Co2IrNb4Se12 [C2/m, monoclinic] by r2SCAN+rVV10 → shortest Co–Se distance 2.34 Å, shortest Ir–Se distance 2.43 Å, shortest Nb–Se distance 2.53 Å
RbThSe2Cl [P21/m, monoclinic] by r2SCAN+rVV10 → electron effective mass along [010] 0.64 mₑ, electron effective mass along the c axis 0.89 mₑ
MgGa2VO6 [P1, triclinic] by r2SCAN+U → E_hull 63 meV per atom, theoretical density 5.25 g/cm^3
CoRhAsO6 [P-31c, trigonal] by r2SCAN+U → elastic modulus c11 362 GPa, elastic modulus c12 146 GPa, elastic modulus c13 90.0 GPa, elastic modulus c33 177 GPa, elastic modulus c44 70.2 GPa, elastic modulus c15 -7.5 GPa
Y6CO2N2 [C2/m, monoclinic] by r²SCAN → real dielectric function ε1(633 nm) 0.50, absorptive part ε2 of the complex permittivity for 633 nm light 5.7
La2Mg12In7 [P-3, trigonal] by r²SCAN → volume 25.2 A^3/atom
Ti8Rh3Pd [P4/mmm, tetragonal] by r²SCAN → incompressibility 167 GPa
Mg14ZnCrO16 [Pmmm] by HSE06 → size of the largest magnetic moment inside any chromium atomic sphere 3.17 Bohr magnetons
MgFeB14 [Imma] by HSE06 → calculated Eg (direct) 1.53 eV
SrGa2Al6 [P4/mmm, tetragonal] by r²SCAN → plasma energy ħω_p 6.18 eV, root-mean-square Fermi velocity 8.60 ×10⁵ m/s, product of resistivity and mean free path 12.0 ×10⁻¹⁶ Ω m², plasma frequency along the direction where it is lowest 3.62 eV, ωp,max 7.12 eV, product of bulk resistivity and mean free path (ρ0λ) along the optimal axis 9.27 ×10⁻¹⁶ Ω m²
CaPb2S3 [Immm, orthorhombic] by r2SCAN+rVV10 → splitting of the top two valence bands 0.79 eV
MgPt7Si2 [I4/mmm, tetragonal] by r²SCAN → N(EF) with SOC 0.46 per eV per atom, cohesive energy with SOC 5.40 eV per atom
Fr2NaIrF6 [Fm-3m] by r²SCAN → shortest Ir–F distance 2.04 Å, shortest Na–F distance 2.41 Å, shortest Fr–F distance 3.15 Å
C32H34B2N4O4 [P-1] by r2SCAN+rVV10 shifted to the HSE06 gap → calculated E_onset − Eg 0.38 eV, optical absorption edge at 10 μm⁻¹ (direct transitions only) 2.43 eV, direct contribution to the absorption coefficient at 589 nm 1.4 per μm, ideal solar conversion efficiency of a 0.5 micron thick PV cell without phonon-assisted absorption 14.0 %
La2Ni4InP3 [P-4m2, tetragonal] by r²SCAN → perceptual lightness L* 73, a* coordinate in CIELAB color space 0.00, colour coordinate b* 2, colour coordinate C* (CIELAB) 2
Gd3MoO7 [Pnma] by r2SCAN+U → per-atom electron population of the occupied Gd(5d) states 1.2, DOS-weighted average of E − E_VBM over occupied Gd 5d states -3.53 eV, per-atom electron population of the occupied Gd(4f) states 7.1, DOS-weighted average of E − E_VBM over occupied Gd 4f states -3.35 eV, per-atom electron population of the occupied Mo(4d) states 3.5, DOS-weighted average of E − E_VBM over occupied Mo 4d states -4.81 eV
niobium [Fddd, orthorhombic] by r²SCAN → EFG Vzz (Nb) -4.63 ×10²¹ V/m², asymmetry parameter of the electric field gradient at Nb 0.93, Nb quadrupolar coupling magnitude 35.8 MHz, highest zero-field quadrupole resonance frequency of the Nb nuclei 5.53 MHz
KCO2N5 [P21/c, monoclinic] by r²SCAN → EFG Vzz (K) -2.02 ×10²¹ V/m², asymmetry parameter of the electric field gradient at K 0.80, K quadrupolar coupling magnitude 2.95 MHz, highest zero-field quadrupole resonance frequency of the K nuclei 1.63 MHz, EFG Vzz (C) 1.64 ×10²¹ V/m², asymmetry parameter of the electric field gradient at C 0.05
RuIr3 [I4/mmm, tetragonal] by r²SCAN → optical absorption per unit volume of a small spherical particle in water between 400 and 700 nm 6.7 μm²/μm³, optical absorption per unit volume of a small spherical particle in water between 700 and 1350 nm 2.0 μm²/μm³
cesium tetrathioantimonate [Pnma, orthorhombic] by r2SCAN+rVV10 → formation energy -1.14 eV per atom
Ti3Zn2Ga2 [Cmmm] by r²SCAN → Bader partial charge averaged over Ti sites 1.02 e, Bader partial charge averaged over Zn sites -0.61 e, Bader partial charge averaged over Ga sites -0.92 e
Fr2H2Se [C2/c] by r2SCAN+rVV10 → conduction-band density-of-states effective mass 1.1 mₑ, Nc at 300 K 3.1e+19 cm^-3, energy separation to the next conduction band 0.48 eV, effective hole mass 2.3 mₑ, hole DOS mass mdh 5.8 mₑ, 300 K effective density of valence-band states NV 3.5e+20 cm^-3
C16H14F3N3O3 [P-1] by r2SCAN+rVV10 → volume 8.5 A^3/atom
LaMgRh4 [F-43m, cubic] by r²SCAN → λ at the reflectance dip 510 nm, reflectivity at the dip 54 %
ScVRu2 [Fm-3m, cubic] by r²SCAN → interband ε2 at 0.5 eV 70, interband ε2 at 0.75 eV 43, interband ε2 at 1 eV 34, interband ε2 at 1.25 eV 41, interband ε2 at 1.5 eV 42, interband ε2 at 2 eV 35
Rb2Pm2PaSe6 [C2/m, monoclinic] by r2SCAN+rVV10 shifted to the HSE06 gap → refractive index at 589 nm normal to the ab plane 2.15, index of refraction along b at a wavelength of 589 nm 2.54, refractive index na at 589 nm 2.54
Ta2V2AuC3 [P63/mmc, hexagonal] by r²SCAN → formation energy -0.56 eV per atom
La2YAl2 [P4/mbm, tetragonal] by r²SCAN → real dielectric function ε1(633 nm) -0.24, absorptive part ε2 of the complex permittivity for 633 nm light 12
Ag8Au4Bi [Pmm2, orthorhombic] by r²SCAN → volume 19.1 A^3/atom
MgTi4Co5 [P4/mmm, tetragonal] by r²SCAN → formation energy -0.32 eV per atom
Mg2Au3 [Fdd2] by r²SCAN → product of resistivity and electron mean free path along the least favourable axis 15.8 ×10⁻¹⁶ Ω m²
Ba2CeF8 [C2/m] by r²SCAN → splitting of the top two valence bands 0.00 eV